With PBEsol, we obtain for HfZr2SiC4 in P3m1 (-0.75% biaxial strain in the (11-20) plane) a min. optical phonon freq. at Γ (imag. as negative) of 42.42 cm-1.